First-principles data

| compound | space group | case | method | remark | result | experiment |
|---|---|---|---|---|---|---|
| ZnAg2Sr(11-20) surface | R3m | thickness t = 4.5 Å | MS-B86bl | doubtful: it includes the strain energy of another functional's geometry | surface energy per unit area 0.65 J/m2 | - |
| SnLa2SrO6(001) surface | P21/c | thickness t = 9.0 Å | N12-SX | - | ionization energy 5.77 eV | - |
| Sc2NiAl4Ge2 | I4/mmm | (001) surface, 9.3 Å film | PBEsol+DMFT | - | maximum dynamically screened moment of a d shell in the paramagnetic state 0.024 μB; largest instantaneous d-shell moment m_inst 0.941 μB; quasiparticle mass enhancement 1.011 | - |
| Pd2La2Te | P4/mbm | - | GGA-PBEsol | without LO-TO splitting | ω_max(Γ) 167 cm^-1 | - |
| ScBaTe3(001) surface | C2/m | thickness t = 8.1 Å | HISS+SOC | - | theoretical Eg (direct) 1.118 eV | - |
| Tl2AgI3 | R-3 | tellurium substitutional on iodine (1-fold site), on 1 of 18 sublattice sites | r²SCAN | - | a-axis lattice constant 10.54 angstrom; lattice constant c 20.06 angstrom; mean shortest interatomic distance from the doping site 2.683 angstrom; change in average atomic volume -0.942 % | - |
| OsRb2O4 | I-42m | - | GGA-PBEsol | - | G_VRH 3.45 GPa; E_VRH 9.66 GPa; elastic tensor component C11 28.81 GPa; elastic tensor component C12 12.26 GPa; elastic tensor component C13 11.10 GPa | - |
| Hf2Zr3N5 | I4/mmm | - | vdW-DF2 | doubtful: it includes the strain energy of another functional's geometry | E_f -1.66 eV per atom | - |
| Mg2BaS3(010) surface | Immm | thickness t = 12.9 Å | HSE | - | theoretical band-gap energy 2.79 eV | - |
| Co9WTa2 | - | thin film exposing the (0001) face, ≈12-Å-thick layer, film plane {111} in the underlying cubic frame, outermost Co exchanged for Ir | r²SCAN | - | vacuum work function 5.19 eV | - |
| Sc4AsS4 | I4/m | Ga substituting for As, 1 in 4 | v2-sregTM | - | N(E) within ~0.4 eV of EF 0.354 states/eV per atom | - |
| BiNO4 | Aem2 | 2D sheet, 1-layer-thick film | rVV10 | - | theoretical Eg (direct) 2.808 eV | - |
| P2WO8 | - | Si substituting for P in a sheet, 1 in 6 | HISS | doubtful | ionization energy 11.83 eV | - |
| Sn4Ir3(10-11) surface | R-3m | thickness t = 7.1 Å | HSE | - | theoretical band-gap energy 0.00 eV | - |
| Pb6Te3SeS2 | Pmmm | - | GGA-PBEsol | - | volume 30.1 A^3/atom | - |
| Zn2Rh4TiMg | P4/mmm | cadmium substitutional on zinc (site 1 of 2), on 1 of 8 sublattice sites | PET-MAD-S 1.6 (machine-learned potential) | - | substitution energy 1.10 eV | - |
| ZrSnBr6 | C2/m | 2D sheet, 1-layer-thick film | LDA | - | directionally averaged hole effective mass (harmonic mean) 0.283 m_0 | - |
| V2Ta2CN3(11-20) surface | P3m1 | thickness t = 6.2 Å | GGA-PBEsol | - | surface energy per unit area 1.56 J/m2 | - |
| Sn4PtRh3Ca2 | P-4m2 | neutral missing rhodium atom (5-fold site), calculated in a cell of 30 atoms | r²SCAN | - | N(E) within ~0.4 eV of EF 0.525 states/eV per atom | - |
| Cs2ThBr5I | I4mm | neutral H interstitial, 36-atom cell, from the pure elements | r²SCAN | - | defect formation enthalpy ΔHf 2.29 eV | - |
| beta-CuCNS | R3m | niobium substitutional on copper, on 1 of 8 sublattice sites | SCAN0 | - | theoretical electronic gap between occupied and empty levels 2.142 eV | - |
| rock-salt ZnO | Fm-3m | N substituting for O, 12.5% N | r²SCAN | - | theoretical widest DOS gap near the Fermi level EF 1.141 eV; theoretical electronic gap between occupied and empty levels 0.000 eV | undoped ZnO (phase not stated): band gap 3.2 eV (probably optical gap) |
| ordered Ga0.6Al0.4P0.2As0.8(010) surface | Cm | thickness t = 8.0 Å | WC | - | E_vac − E_CBM 4.00 eV | - |
| PdGeS3 | C2/m | Pt substituting for Pd, 16.7% Pt | optB88-vdW | - | theoretical widest DOS gap near the Fermi level EF 1.084 eV; theoretical electronic gap between occupied and empty levels 1.084 eV | - |
| GaZn2LaGe(100) surface | Imm2 | thickness t = 8.5 Å | r²SCAN+SOC | - | vacuum work function 4.00 eV | - |
| Bi4Sr8OF2 | I4/mmm | tin substitutional on bismuth (14-fold site), on 1 of 8 sublattice sites | HSE | - | theoretical electronic gap between occupied and empty levels 0.000 eV | - |
| VNbCSn | P-6m2 | - | r²SCAN | - | a-axis lattice constant 3.173 angstrom; lattice constant c 13.43 angstrom | - |
| LaRb2CsF6(010) surface | C2/m | thickness t = 10.5 Å | r²SCAN | - | surface energy per unit area 0.24 J/m2 | - |
| VSc3O7 | C2221 | molybdenum substitutional on vanadium, on 1 of 4 sublattice sites | GGA-PBEsol | - | net spin magnetisation per cell 1 μB; largest atomic spin magnetic moment 0.279 μB | - |
| AuPd2Sc3Mg3(10-10) surface | P-62m | thickness t = 6.2 Å | HSE | - | vacuum work function 3.37 eV | - |
| ordered HfPtSe1.5Te2.5 | Cm | - | MS-PBEl | doubtful: it includes the strain energy of another functional's geometry | E_f -0.65 eV per atom | - |
| USb2O6 | C2/m | neutral missing oxygen atom (next to 1 U), 36-atom simulation cell, with respect to the elemental phases | rVV10 | - | defect formation enthalpy ΔHf 3.93 eV | - |